intermetallic La$_{2}$PtGa [P2$_{1}$/m], (010) face, film 6.5 angstroms in thickness by r2SCAN -> average nearest-neighbor distance 2.889 angstrom, distance between the top and bottom atomic planes of the slab 4.628 angstrom, shortest interatomic distance d$_{min}$ 2.584 angstrom
ordered ZnS$_{0.8}$Te$_{0.2}$ [I-4], (100) face, film 17.4 angstroms in thickness by BEEF-vdW (remark: doubtful: it includes the strain energy of another functional's geometry) -> γ$_{surf}$ 0.83 J/m2